Q: What does vdW-DF-C09 give for Hf4AlGe7 in C2?
A: The N(E) within ~0.4 eV of E_F is 0.227 states/eV per atom.

Task: estimate the PBEsol result for a neutral Zn vacancy (site 4 of 4) in YSc3Zn8 in P3m1 (36-atom cell).
Answer: N(E) within ~0.4 eV of E_F 0.820 states/eV per atom

Task: estimate the PBEsol result for Ti3TaIn2 in P4/mmm.
Answer: N(E) within ~0.4 eV of E_F 0.884 states/eV per atom

Q: What does SG4 give for Pd on the Cu site (4-fold site) in La2Cu3AuAs4 in C222 (1 in 9)?
A: The N(E) within ~0.4 eV of E_F is 0.248 states/eV per atom.